- Ru at the Σ5 (310)[001] symmetric tilt grain boundary in fcc Cu, solute coverage of 1.24 nm⁻²: DFT (PBEsol) (remark: the same calculation in r2SCAN missed its lab check) lowest segregation energy E_seg,min with respect to the most stable solute site in bulk Cu (negative if bound) -0.24 eV